* Rh2Pt3Cu2 (space group R3m), on the lattice of Co2Pt3Cu2: DFT-PBEsol mean distance to the nearest neighbour 2.555 Å, mean distance from the Rh site to its 12 nearest neighbours 2.650 Å
* Ni$_5$Li$_2$Sn (space group I4/mmm): v2-sregTM density of states within about 0.2 eV of the Fermi level 0.560 states/eV per atom
* MgSn$_3$O$_4$ (space group P4mm), at 0.5 GPa: DFT-HSE06 calculated smallest direct gap 2.389 eV
* Ag$_2$ZnSiS$_2$Te$_2$ (space group Pm): DFT-HSE06 energy of formation -0.36 eV/atom